* delafossite CuAlO2 (R-3m): HSE06 calculated widest gap in the density of states around EF 3.598 eV, calculated E_LUMO − E_HOMO 3.598 eV